Calculated properties

4H-SiC, C vacancy neighboring a Mg-on-Si substitution, on the hexagonal site of C and the quasi-cubic site of Si, net spin 0 μB at charge 0 and 1 μB at charge -1 by r²SCAN (remark: such values missed their lab check) → relaxation energy (charge 0, from the geometry of charge -1) 0.44 eV, Huang Rhys factor (charge 0, from the geometry of charge -1) 9.2, effective phonon energy (charge 0, along the 0/-1 configuration coordinate) 42 meV, relaxation energy (charge -1, from the geometry of charge 0) 0.40 eV, Huang Rhys factor (charge -1, from the geometry of charge 0) 8.6, effective phonon energy (charge -1, along the 0/-1 configuration coordinate) 40 meV